PET-OMat-S (machine-learned potential) gives a nanosheet of MoTe₂ (molybdenum ditelluride) (P2₁/m, monoclinic) (thickness 1 layer) (remark: doubtful: it includes the strain energy of another functional's geometry) an enthalpy of formation of -0.3 eV/atom. PET-OMat-S (machine-learned potential) gives the (110) surface of RuCoAl2 (P4/mmm) (4.1 Å film) a surface energy per unit area of 2.1 J/m^2.